Simulation summary

Within r2SCAN+rVV10, Bi3Te2Cl10 (P-1) is found to have a cell volume per atom of 28.9 Å³/atom.
Within r2SCAN, Ba1 C1 O3 (P63mc, #186) is found to have a static εr of 7.6. In the lab, Ba1 C1 O3 (phase not stated) shows a static permittivity of 8.53 (291 K, at 0.2 MHz).
Within r2SCAN+rVV10, SbSeI (P3m1) is found to have a lowest optical phonon frequency at Γ of 68 1/cm, a highest zone-centre phonon wavenumber with the longitudinal-optical (LO) correction of 202 1/cm and an average frequency of the IR-active modes of 73 1/cm.
Within r2SCANh, Fe1 Li4 Sb2 (Pma2, #28) is found to have an electronic band gap (r2SCANh hybrid meta-GGA) of 1.12 eV and a ΔEg (smallest vertical gap minus band gap, r²SCANh) of 0.05 eV.
Pt2 Sb1 Tl1 (P-6m2, #187) was studied in r2SCAN, where its cell volume per atom equals 21.0 Å³/atom.
Within r2SCAN+rVV10, Os2VGa (Fm-3m) is found to have a formation energy per atom of -0.32 eV atom⁻¹.
Within r2SCAN, Br1 F2 I1 Ra2 (P4/nmm, #129) is found to have a theoretical band gap of 4.70 eV.
Within r2SCAN, spodumene (LiAlSi2O6) is found to have a density ρ of 3.18 g/cm³, an energy relative to competing phases of 6 meV atom⁻¹ and an atomization energy per atom of 6.17 eV atom⁻¹. In the lab, it shows a density of 3.18 g/cm³ (spodumene, natural gem).
Li3 Mo1 Na1 O5 (Cc, #9) was studied in r2SCAN+rVV10, where its density ρ equals 3.71 g/cm³, its energy relative to competing phases equals 33 meV atom⁻¹ and its atomization energy per atom equals 4.85 eV atom⁻¹.
F6 K1 Rb1 Si1 (F-43m, #216) was studied in r2SCAN, of the electrons alone, at long wavelengths, where its n equals 1.367 and its optical birefringence equals 0.000.
Cd2 O8 Pt3 (P63mc, #186) (temperature: 300) was studied in Boltzmann equation in PET-MAD, on a structure that the potential relaxed and DFT didn't, where its average lattice thermal conductivity at 300 K from the Boltzmann transport equation with a machine-learned potential equals 6.54 W m-1 K-1, its BTE-calculated κ_latt in the direction of easiest heat flow at 300 K (ML interatomic potential) equals 8.46 W m-1 K-1, its lowest principal lattice thermal conductivity (LTC) at 300 K from a phonon BTE calculation with a machine learning potential (MLP) equals 2.69 W m-1 K-1, its κL anisotropy (max/min) at 300 K from the phonon BTE with an ML potential equals 3.14, its direction-averaged LTC in the isotopically pure limit at 300 K (MLP-based phonon BTE) equals 6.64 W m-1 K-1 and its avg. phonon linewidth/frequency (300 K, BTE, ML potential) equals 1.2 %.
Cd2TiO4 (Pbam) was studied in HSE06, where its cell volume per atom equals 11.9 Å³/atom.
Within r2SCAN, Al1 Hg1 Mg2 (P4/mmm, #123) is found to have a cell volume per atom of 19.9 Å³/atom.
B6 Pu1 (Pm-3m, #221) was studied in r2SCAN, where its largest site-resolved magnetic moment equals 5.10 μ_B, its volume magnetization μ0M equals 0.00 T, its magnitude of the spin polarization at the Fermi level equals 0.0 % and its energy advantage of parallel spin alignment over the best alternative arrangement equals -92 meV per magnetic atom.
Within r2SCAN, O6 Sc1 Ta1 Ti1 (Pc, #7) (remark: without LO-TO splitting) is found to have a highest phonon wavenumber at q = 0 (without LO–TO splitting) of 843 1/cm.
Within HSE06, O7 V2 Zr1 (Pa-3, #205) is found to have a static εr of 17.8. As measured, it has a static permittivity of 15.8 (298 K, above 10 MHz, ceramic with some porosity).